Calculated properties

| crystal | space group | functional | Voigt–Reuss–Hill shear modulus [GPa] | isotropic Young's modulus in the Voigt–Reuss–Hill (VRH) scheme [GPa] | energy relative to wurtzite [meV atom⁻¹] | Voigt-Reuss-Hill Poisson ratio ν_VRH | polycrystalline longitudinal elastic wave velocity v_l [km/s] | polycrystalline transverse sound velocity [km/s] |
|---|---|---|---|---|---|---|---|---|
| hexagonal ordered Sn₀.₅Ge₀.₅ | P6₃/mmc, no. 194 | GFN1-xTB (tight binding) | 36.10 | 96.48 | -167.6 | 0.336 | 4.438 | 2.205 |